Calculated properties

| compound | system | theory | remark | quadrupole coupling C_Q of ²H [MHz] | field-gradient asymmetry η |
|---|---|---|---|---|---|
| amorphous InGaZnO4 generated with a cooling rate of 270 K/ps | H atom (neighbours Ga at 1.54 Å (which has 3 O); nearest O at 2.70 and 2.80 Å) at an O vacancy holding one H (charge -1; as H on metal; the missing O was bonded to 2 In and 1 Ga; nearest metals In at 1.8 Å, Ga at 2.1 Å, In at 2.4 Å, In at 3.5 Å and Ga at 3.5 Å) | LAK on r2SCAN geometries | such values missed their lab check, which had only other elements; a learned potential made the glass; it may ionize in a larger cell; metals trap two of the electrons, and in HSE06 such forms are almost never as stable as charge +1 | 0.083 | 0.01 |
| amorphous InGaZnO_x (In/Ga/Zn molar ratio 2/1/1) | H atom (neighbours Zn at 1.64 Å (which has 3 O), In at 1.83 Å (5 O); nearest O at 2.67 and 2.83 Å) at interstitial H (charge -1; as H on metal; nearest metals Zn at 1.6 Å, In at 1.8 Å, In at 3.2 Å, In at 3.4 Å and Ga at 3.5 Å) | LAK on r2SCAN geometries | such values missed their lab check, which had only other elements; a learned potential made the glass; usually not the lowest form at this charge; includes a lasting rearrangement of the glass | 0.084 | 0.14 |
| amorphous InGaZnO_x (In/Ga/Zn molar ratio 1/1/2) | H atom (neighbours Zn at 1.69 Å (which has 3 O), In at 1.90 Å (4 O); nearest O at 2.60 and 2.60 Å) at interstitial H (charge -1; as H on metal; nearest metals Zn at 1.7 Å, In at 1.9 Å, Ga at 2.9 Å, Zn at 3.4 Å and Zn at 3.5 Å) | HSE06 on r2SCAN geometries | such values missed their lab check, which had only other elements; a learned potential made the glass; usually not the lowest form at this charge; the sign means little, as η is near 1 | 0.041 | 0.90 |